The (0 0 1) facet of rock-salt InN (slab thickness = 14.1 Å) was studied in PBEsol, where its N(E) within ~0.2 eV of EF equals 0.085 states/eV per atom. In3AlGa2N6 (space group P31m) was studied in GW (G₀W₀@PBE), where its calculated band gap Eg equals 1.11 eV.